Calculated properties

When LuAgSe2 (P212121) is calculated with HSE, the calculated least direct gap is 2.08 eV and the calculated band gap with spin-orbit coupling is 2.07 eV.